{"formula": "1T-Nb2CS2", "xc": "r2SCAN+rVV10, for the best-conducting or the mean polarisation", "lowest plasmon resonance energy (max-conductivity or avg. polarization) [eV]": 22.11}
{"formula": "Nb2PTe2", "sg": "R-3m, no. 166", "xc": "r2SCAN+rVV10", "density [g cm⁻³]": 6.82, "E_hull (compound itself excluded from the hull) [meV per atom]": 38, "cohesive energy of the solid [eV/atom]": 5.16, "electronic density of states at the Fermi level N(E_F) [per eV per atom]": 0.41}
{"formula": "LiAuS", "sg": "Cmcm", "xc": "r2SCAN, of the electrons alone", "refractive index": 2.399}
{"formula": "LaYbIn4", "sg": "P-6m2", "xc": "PBE", "mean atomic volume [A^3/atom]": 27.7}
{"formula": "Li2YInO4", "sg": "I-4m2, no. 119", "xc": "DD-r2SCANH with spin-orbit coupling", "DD-r²SCANH direct–fundamental gap difference E_g,dir − E_g [eV]": 0.62}
{"formula": "LuAg2", "sg": "I4/mmm, no. 139", "xc": "r²SCAN", "mean atomic volume [A^3/atom]": 20.1}
{"formula": "RbHSe", "sg": "R3m", "xc": "r2SCAN+rVV10", "mean atomic volume [A^3/atom]": 28.2}
{"formula": "PbThTe", "sg": "P4/nmm", "xc": "anisotropic Eliashberg theory in PBEsol", "T_c obtained by solving the anisotropic Eliashberg equations [K]": 0.0}
{"formula": "CaAg2HgCl6", "sg": "R-3, no. 148", "xc": "r2SCAN+rVV10", "density [g cm⁻³]": 4.47, "E_hull (compound itself excluded from the hull) [meV per atom]": 46, "cohesive energy of the solid [eV/atom]": 3.04}
{"formula": "trigonal Cs3Sb2Cl9", "sg": "P-3m1, no. 164", "xc": "r2SCAN+rVV10", "electron band mass [m₀]": 0.83}
{"formula": "LaCoC2", "sg": "Amm2, no. 38", "xc": "PBEsol", "resistivity of a square wire of width 8 nm at 300 K [micro-ohm cm]": 85.0}
{"formula": "CsAlSiS4", "sg": "C2, no. 5", "xc": "r2SCAN+rVV10", "static ε_r": 5.2}
{"formula": "K2PbO2", "sg": "P-1", "xc": "strained cells' stresses (r2SCAN)", "longitudinal elastic modulus (AMSET input) [GPa]": 42}
{"formula": "CsCl-type NdZn", "xc": "r²SCAN", "formation energy per atom [eV/atom]": -0.34}
{"formula": "SrSnSiS4", "sg": "Ama2, no. 40", "xc": "DD-RSH-CAM with spin-orbit coupling", "calculated difference between the lowest direct and fundamental band gaps (E_dir − E_g) in DD-RSH-CAM [eV]": 0.16}
{"formula": "NaAlSiS4", "sg": "I-4, no. 82", "xc": "r²SCAN", "calculated band gap [eV]": 4.20}
{"formula": "K2ZrSnTe4", "sg": "C2/c, no. 15", "xc": "r2SCAN+rVV10", "magnetization M [Bohr magnetons per atom]": 0.00}
{"formula": "ScMoO4", "sg": "C2/m, no. 12", "xc": "r²SCAN", "remark": "without LO-TO splitting", "highest-frequency Γ mode without LO–TO splitting [cm-1]": 834}
{"formula": "AsTe3", "sg": "R-3m, no. 166", "xc": "optB86b-vdW", "density [g cm⁻³]": 6.38, "E_hull (compound itself excluded from the hull) [meV per atom]": 30}
{"formula": "CsPbBiS3", "sg": "P21/m, no. 11", "xc": "HSE06", "calculated band gap [eV]": 1.60}
{"formula": "Li5OBr3", "sg": "P4/mmm", "xc": "r²SCAN", "calculated minimum vertical gap between the valence and conduction bands [eV]": 4.43}
{"formula": "LaMgSn2", "sg": "P4/mmm, no. 123", "xc": "r²SCAN", "density [g cm⁻³]": 6.15, "E_hull (compound itself excluded from the hull) [meV per atom]": 63, "electronic density of states at the Fermi level N(E_F) [per eV per atom]": 0.55}
{"formula": "cubic perovskite SrNbO3", "sg": "Pm-3m, no. 221", "xc": "r²SCAN", "current spin polarization P (majority minus minority) [%]": 0.0, "lowest plasma frequency ω_p along any direction [eV]": 4.83, "largest plasma energy ħω_p along any direction [eV]": 4.83, "resistivity–mean free path product [10⁻¹⁶ Ω m²]": 14.7, "minimum ρλ over the transport axes [10⁻¹⁶ Ω m²]": 14.7, "resistivity–mean free path product along the least favorable axis [10⁻¹⁶ Ω m²]": 14.7}
{"formula": "PbTiO3", "sg": "Cmcm, no. 63", "xc": "HSE06", "magnetization M [Bohr magnetons per atom]": 0.00}
{"formula": "4H-SnS2", "xc": "r2SCAN+rVV10", "electron DOS mass [m₀]": 0.95, "lightest principal electron mass [m₀]": 0.36, "electron effective mass in the heaviest direction [m₀]": 0.63, "energy of the next band above the CBM at the same k-point, relative to the CBM [eV]": 0.39, "density of states effective mass of holes m_dh [m₀]": 6.36, "m_h* along the lightest direction [m₀]": 0.62}
{"formula": "PtTeI", "sg": "Pmmn, no. 59", "xc": "r2SCAN+rVV10", "width of the photon-energy range with indefinite permittivity [eV]": 1.83, "C*": 10, "CIE L*": 76, "a*": 2, "CIELAB b*": 9, "minimum plasma energy over polarizations [eV]": 1.36}
{"formula": "InThTe", "sg": "P4/nmm, no. 129", "xc": "r2SCAN+rVV10", "calculated band gap [eV]": 0.00}
{"formula": "Li4SrP2", "sg": "R-3m, no. 166", "xc": "an independent-particle absorption spectrum (r2SCAN+rVV10, shifted to HSE06's gap)", "theoretical maximum solar cell efficiency for a film 50 nm thick [%]": 3.6, "Δn at 589 nm": 0.271, "refractive index at 589 nm": 2.95, "calculated energy of the absorption threshold above the fundamental gap [eV]": 1.09}
{"formula": "Cs2(CN)(N3)", "sg": "Pnma, no. 62", "xc": "HSE06", "calculated minimum vertical gap between the valence and conduction bands [eV]": 5.64}
{"formula": "HgI3", "sg": "Pmmn, no. 59", "xc": "r2SCAN+D4", "calculated band gap [eV]": 0.00}
{"formula": "NaSrHg2", "sg": "Fm-3m, no. 225", "xc": "r²SCAN", "magnetization M [Bohr magnetons per atom]": 0.00}
{"formula": "K4TeSe2", "sg": "R-3m", "xc": "HSE06", "calculated minimum vertical gap between the valence and conduction bands [eV]": 2.15}